According to LAK, CrB-type calcium monosilicide (Cmcm, no. 63) (r2SCAN-relaxed structure, c < a < b) has a ballistic conductance per area (across the (001) plane) of 0.260 ×10¹⁵ S/m², a ballistic conductance per area (across the (100) plane) of 0.207 ×10¹⁵ S/m², a ballistic conductance per area (across the (010) plane) of 0.140 ×10¹⁵ S/m², a ballistic conductance per area (across the (110) plane) of 0.204 ×10¹⁵ S/m², a ballistic conductance per area (across the (101) plane) of 0.244 ×10¹⁵ S/m² and a ballistic conductance per area (across the (011) plane) of 0.249 ×10¹⁵ S/m².

At the ωB97M-V//ωB97X-D3(BJ) level, the gas-phase dissociation AuMe3(PMe3)⁺ → AuMe2(PMe3)⁺ + CH3 (remark: not checked against measurements) shows a dissociation energy at 0 K of 0.78 eV.

At the optB86b-vdW on r2SCAN geometries level, Zn migration by the vacancy mechanism in NiAl (Pm-3m) (on Ni's site, paired with a vacancy of Ni) (remark: not checked against measurements) shows a solute-vacancy binding energy (positive if they attract) of 0.06 eV.

According to r2SCAN with semicore states, a Zn atom (bonded to 5 O at 1.94 to 2.20 Å) in a-InGaZnO (In:Ga:Zn = 4:2:3) (quenched sample no. 5, free of defects) (remark: such values missed their lab check; a learned potential made the glass) has a quadrupole coupling C_Q of ⁶⁷Zn of -21.6 MHz.

According to r2SCAN, yttrium-doped Hf0.5Zr0.5O2 in the polar Pca2_1 phase, Y on 6.25% of cation sites with compensating V_O on 1.56% of O sites (in-plane lattice fixed to the polar phase's (111) plane at +3% biaxial strain, most stable orientation of this phase, one Hf15Zr15Y2O63 special quasirandom structure) (remark: not checked against measurements) has an energy relative to the polar Pca21 film of 0.0 meV per formula unit.

At the r2SCAN-D4//ωB97X-D3(BJ) level, gas-phase negative ion formation via e⁻ + CHBr → CH + Br⁻ (remark: not checked against measurements; a ground state's spin is unsure) shows a thermochemical threshold energy at 0 K of 0.34 eV.

At the LDA level, m-HfO2 (space group P21/c) with substitutional La at 6.25% and Gd at 6.25% of cation sites plus charge-compensating vacancies at 3.12% of O sites (fully relaxed, single Hf28La2Gd2O62 SQS) (remark: not checked against measurements) shows a shortest edge of the pseudocubic cell of 5.093 Å, a middle edge of the pseudocubic cell of 5.185 Å and a longest edge of the pseudocubic cell of 5.244 Å.

At the transition-state theory on optB88-vdW//r2SCAN+rVV10 level, tetrakis(dimethylamido)hafnium adsorbed on a full inhibitor layer of ethanol (bound by EtOH → C2H5O* + ½ H2; 5.4 per nm²), less one molecule per cell, on clean (0001) facet of Co (10 Pa gas pressure, 1.47 nm² cell) (remark: not checked against measurements; the reference layer relaxed to a lower form; with estimated vibrations) shows a log10 of the equilibrium fractional coverage by the intact molecule, ignoring reactions (250 °C) of -8.1.

At the optB88-vdW//rev-vdW-DF2 level, the reaction HCN* → CN* + H* on Si/Ti-terminated Ti5Si3(0001) (remark: the same calculation in rev-vdW-DF2 missed its lab check; its magnetic state may differ from rev-vdW-DF2's; the program warned about an electronic state) shows an activation barrier from the adsorbed reactant of 1.84 eV and an energy of the transition state relative to the gas-phase reactant of -2.22 eV.

According to r2SCAN+rVV10, the etch step (*Ge)(*GeH)(*Si)Si(OH) + HF(g) → (*Ge)(*Si)SiF(OH) + *GeH2 (HF breaking the Si-Ge dimer bond) on Si0.5Ge0.5(100) with Si–OH and Ge–H on every dimer, alternating between the two sides of the row (silicon atom with starting bonds of 1.66 Å to oxygen, 2.36 Å to silicon and 2.40 and 2.46 Å to germanium, losing the 2.46 Å bond, 1.22 nm² simulation cell) (remark: one random arrangement of the alloy) has a length of the new Si-F bond in the product of 1.61 Å and a length of the new Ge-H bond in the product of 1.53 Å.

According to HSE06 on r2SCAN geometries, a Zn atom (neighbours O at 1.89, 1.95 and 1.99 Å; nearest metal Zn at 2.89 Å; 2.05 Å from the defect) at an O vacancy holding one H (charge 0; as H on metal; the missing O was bonded to 1 In, 1 Ga and 1 Zn; nearest metals In at 1.9 Å, Zn at 2.0 Å, Ga at 2.3 Å, In at 2.8 Å and In at 3.5 Å) in non-crystalline InGaZnO4 (remark: not checked against measurements; a learned potential made the glass; it may ionize in a larger cell; the isotropic part lacks core polarization; this form is never the stable one in HSE06) has an isotropic ⁶⁷Zn hyperfine coupling of 140 MHz, a principal ⁶⁷Zn hyperfine value (smallest in size) of 133 MHz, a principal ⁶⁷Zn hyperfine value (middle in size) of 137 MHz and a principal ⁶⁷Zn hyperfine value (largest in size) of 152 MHz.

At the harmonic transition-state theory on optB88-vdW//rev-vdW-DF2 level, the surface reaction SiH2Cl2* → SiHCl2* + H* on the Si-terminated MnP-type RhSi(011) surface (axes b < a < c) (remark: the same calculation in rev-vdW-DF2 missed its lab check on barriers) shows a log10 of the forward rate constant in s⁻¹ (200 °C) of 11.2, a log10 of the forward rate constant in s⁻¹ (300 °C) of 11.3, a log10 of the forward rate constant in s⁻¹ (400 °C) of 11.4, a log10 of the backward rate constant in s⁻¹ (300 °C, per site at unit coverages) of 2.3 and a log10 of the reaction probability per collision from the gas (300 °C) of -0.3.

At the scalar-relativistic Hartree-Fock level, the isolated neutral Kr–Re diatomic system (state: lowest found, energy reference: free atoms) (remark: not checked against measurements; lacks spin-orbit coupling, which matters here) shows an interaction energy (1.8 Å apart) of 11.48 eV, an interaction energy (2 Å apart) of 6.100 eV, an interaction energy (2.2 Å apart) of 3.505 eV, an interaction energy (2.4 Å apart) of 2.166 eV, an interaction energy (2.6 Å apart) of 1.401 eV and an interaction energy (2.8 Å apart) of 0.923 eV.

According to r2SCAN with spin–orbit coupling, Pt5Se4 (P21/c) (r2SCAN structure, axes b < a < c) has a mean Fermi velocity of 4.52 ×10⁵ m/s.

According to r2SCAN+rVV10, antipolar o-Hf0.5Zr0.5O2 (Pbca) with Ge substituted at 18.8% of the cation sites (fully relaxed, single Hf13Zr13Ge6O64 SQS) has an effective coordination number of Ge of 5.2, a mean bond length of Ge of 1.895 Å, an effective coordination number of Hf of 6.6, a mean bond length of Hf of 2.126 Å, an effective coordination number of Zr of 6.7 and a mean bond length of Zr of 2.137 Å.

According to r2SCAN-D4//ωB97X-D3(BJ), the reaction PH2(SiH3)(g) + e⁻ → PH(SiH3)⁻(g) + H(g) (remark: not checked against measurements) has a thermochemical threshold energy at 0 K of 1.55 eV.

According to r2SCAN+rVV10, H adsorbed on clean Cu(111), coverage 27.3 nm⁻² (0.66 nm² supercell) (remark: a rebuilt layer, which a real surface needn't reach) has a mean Bader charge before the modification (surface Cu bonded to 4 H of the added atoms) of -0.03 e, a mean Bader charge after the modification (surface Cu bonded to 4 H of the added atoms) of 0.34 e, a mean length of the intact back bonds to Cu before the modification (surface Cu bonded to 4 H of the added atoms) of 2.513 Å and a mean length of the intact back bonds to Cu after the modification (surface Cu bonded to 4 H of the added atoms) of 2.586 Å.

At the r2SCAN ΔSCF on r2SCAN+rVV10 geometries level, a Cl atom (in Cl3Hf; bonded to Hf; one of 3 alike) of the adsorbed product of the step O-H* + HfCl4 → O-HfCl3* + HCl on OH-terminated bixbyite In2O3(111) with a bridging OH density of 3.4 nm⁻² (at a coverage of 0.56/nm²) (remark: not checked against measurements; the product may have lower forms) shows a core-level Cl 2p3/2 binding-energy shift (relative to Cl bonded to Hf in gaseous HfCl4) of -3.02 eV, an initial-state part of the Cl 2p3/2 shift (relative to Cl bonded to Hf in gaseous HfCl4) of -2.07 eV and a final-state (screening) part of the Cl 2p3/2 shift (relative to Cl bonded to Hf in gaseous HfCl4) of -0.95 eV.

At the r2SCAN level, a Zn atom (bonded to 4 O; 3.80 Å from the defect) at an O vacancy holding one H (charge +1; as H on metal; the missing O was bonded to 3 In; nearest metals In at 2.0 Å, In at 2.1 Å, In at 2.8 Å, In at 3.3 Å and In at 3.7 Å) in amorphous In-Zn oxide (In:Zn = 2:1) (remark: not checked against measurements; a learned potential made the glass; without the cell's charged background, about 0.2 eV higher per unit of positive charge; with the core hole its sign may differ) shows an initial-state Zn 1s binding-energy shift (relative to its element's mean in the defect-free film) of 0.31 eV and an initial-state Zn 1s binding-energy shift (relative to the same atom without the defect) of 0.03 eV.

According to RPBE//rev-vdW-DF2, the reaction Ti(N(CH3)2)4(g) + 3 SiH3Cl(g) → TiSi2(s) + SiHCl3(g) + 4 CH3NCH2(g) + 6 H2(g) (remark: this method missed its lab check, putting depositions too far uphill) has an electronic reaction energy of 3.89 eV, a reaction free energy with each gas at 1 bar (200 °C) of -1.09 eV, a reaction free energy with each gas at 1 bar (300 °C) of -1.96 eV and a reaction free energy with each gas at 1 bar (400 °C) of -2.84 eV.

At the r2SCAN+rVV10 level, a short-circuited metal-ferroelectric-metal capacitor of P4mm PbTiO3(001) with RuO2-terminated SrRuO3(001) as the metal (17 cation planes thick, ending in PbO, cubic perovskite SrRuO3 strained to fit the film, abrupt single-domain model, with Sr in place of all the outermost cations at its top interface, polarized toward the top interface, planes counted from the interface that the polarization points away from) (remark: not checked against measurements) shows a density of states at the Fermi level in cation plane 1 of 0.034 per eV per cation, a density of states at the Fermi level in cation plane 2 of 0.012 per eV per cation, a density of states at the Fermi level in cation plane 3 of 0.0015 per eV per cation, a density of states at the Fermi level in cation plane 4 of 0.00046 per eV per cation, a density of states at the Fermi level in cation plane 5 of 3.6e-05 per eV per cation and a density of states at the Fermi level in cation plane 6 of 1.9e-05 per eV per cation.

According to HSE06, an As atom (bonded to 4 In at 2.61 to 2.89 Å; 1.9 Å into the InAs from the interface) in a stack of overlayer of HfO2 on (001)-oriented InAs terminated by indium atoms (remark: one small model of the interface) has an intrinsic-atomic-orbital (IAO) charge of As (ground state) of -0.28 e.

At the r2SCAN-D4/SMD//B3LYP-D4 level, the aqueous cleavage of the Si-H bond of Si(OSiH3)3-H (a cluster model of silicon's native oxide) by F⁻ with NH4⁺ (3 further explicit waters, etchant at 1 mol/L, its parts already together, associative path) (remark: this method missed its lab check; B3LYP-D4 and ωB97M-V disagree, so the saddle may be misplaced) shows a Gibbs energy barrier at 25 °C (largest rise from the reactants or any minimum reached first) of 62.7 kJ/mol and a log10 of the Eyring rate per bond in s⁻¹ (25 °C, 1 mol/L of preassociated etchant) of 1.8.

At the HSE06 level, Se replacing O in monoclinic hafnium oxide (P2_1/c, no. 14) (O site surrounded by 3 Hf atoms averaging 2.08 Å away, m_tot(q = +2) = 0 μB, m_tot(q = +1) = 1 μB) (remark: it has rearranged away from the named sites; one charge is never the lowest (negative U); such values missed their lab check) shows an emission width at 0 K (electron capture at charge +2) of 0.59 eV.

At the r2SCAN+rVV10 level, a single Mo adatom on two layers of pseudomorphic Pt on Ir(111) (remark: not checked against measurements; functionals disagree on its spin; the added element's arrangement is assumed) shows a hopping diffusion barrier in the easiest direction of 0.200 eV.

According to LAK on r2SCAN geometries, an O atom (bonded to 3 In and 1 Ga; to 2 In, 1 Ga and 1 Zn without the defect; 2.91 Å from the defect) at interstitial H (charge -1; as a hydroxyl; nearest metals Zn at 2.4 Å, In at 2.6 Å, Zn at 2.6 Å, In at 2.7 Å and Zn at 2.9 Å) in amorphous In-Ga-Zn oxide (In:Ga:Zn = 5:1:3) (remark: such values missed their lab check; a learned potential made the glass; it may ionize in a larger cell; metals trap two of the electrons, and in HSE06 such forms are almost never as stable as charge +1; includes a lasting rearrangement of the glass) has a quadrupole coupling C_Q of ¹⁷O of 3.04 MHz.

At the CCSD(T)//PBE0-D3(BJ) level, the gas-phase reaction Ti(NMe2)3(O2CH) → TiH(NMe2)3 + CO2 (remark: not checked against measurements) shows a reaction enthalpy at 298 K of 165.4 kJ/mol.

According to harmonic transition-state theory on rev-vdW-DF2, the reaction Al(N(CH3)2)(C2H5)* → Al(N(CH3)2)* + C2H5* on Al/Sc-terminated Al3Sc(111) (remark: this method missed its lab check on barriers) has a log10 of the forward rate constant in s⁻¹ (200 °C) of -0.4, a log10 of the forward rate constant in s⁻¹ (300 °C) of 2.0, a log10 of the forward rate constant in s⁻¹ (400 °C) of 3.7 and a log10 of the backward rate constant in s⁻¹ (300 °C, per site at unit coverages) of 6.3.

According to r2SCAN-D4//ωB97X-D3(BJ), gaseous CHF2Cl (name: chlorodifluoromethane) (remark: this method's mean absolute error is over its lab check's limit) has a vertical ionization energy of 12.28 eV.

According to transition-state theory on optB88-vdW//r2SCAN+rVV10, the reaction O-H* + MoCl5 → O-MoCl4* + HCl at a full inhibitor layer of methanethiol (bound by MeSH + OH* → CH3S* + H2O; 4.5 per nm²), less one molecule per cell, on a-Al2O3 (7.2 OH/nm²) (10 Pa gas pressure, 1.11 nm² cell) (remark: not checked against measurements; an unconfirmed saddle; one patch of a glass that a learned potential made; the slab has a lower form; with estimated vibrations) has a log10 of the rate constant of the reaction from the adsorbed state in s⁻¹ (400 °C) of -2.5.

According to r2SCAN+rVV10, a tetragonal BaTiO3(001) thin film (space group P4mm) with rhodium (001) top and bottom electrodes shorted together (16 cation planes thick, ending in TiO2 below and BaO above, fcc Rh strained to fit the film, abrupt single-domain model) (remark: not checked against measurements) has a lower principal strain of the electrode to fit the film (positive if tensile) of 4.5 % and a higher principal strain of the electrode to fit the film (positive if tensile) of 4.5 %.

At the rev-vdW-DF2 level, SiCl2F2(ads) → SiCl2F(ads) + F(ads) on Si-terminated PtSi(011) (axes b < a < c) (remark: this method missed its lab check) shows an activation barrier from the adsorbed reactant of 0.80 eV and an energy of the transition state relative to the gas-phase reactant of 0.48 eV.